Computed values

When W(110), with half a layer of O in threefold hollows (2×1) is calculated with r2SCAN+rVV10, the W d-band center relative to E_F, topmost layer is -0.15 eV.